Al(OH)$_2$(H$_2$O)-OAl(OH)$_2$(H$_2$O) cluster model of Al$_2$O$_3$ at the first transition state of aluminum–oxygen bond scission by H$_2$PO$_4$⁻ in water, 3 further explicit waters, etchant at 1 mol/L, a path on which the metal first binds the new group; at this point: Al-O forms and H transfer by B3LYP-D4/C-PCM -> r(Al–O_leaving) 1.842 Å, magnitude of the unstable-mode frequency 119 cm⁻¹, Al···O distance for the bond being formed 2.458 Å, ∠(incoming group···central atom–leaving group) 74 deg
an intermediate of the gas-phase ligand exchange Ta(CH3O)5 + Al(CH3)3 → Ta(CH3O)4(CH3) + Al(CH3O)(CH3)2, singlet, with both the old and the new bonds by ωB97X-D3(BJ) -> d(Al–O) for the bond formed by the reaction 1.83 Å, Mayer bond order of the new Al–O bond made by the reaction 0.61
intermediate of the gas-phase ligand exchange Co(acac)2 + AlH(CH3)2 → CoH(acac) + Al(acac)(CH3)2, quartet, with both the old and the new bonds; acac: acetylacetonate by ωB97X-D3(BJ) -> d(Al–O) for the bond formed by the reaction 1.85 Å, Mayer bond order of the new Al–O bond made by the reaction 0.58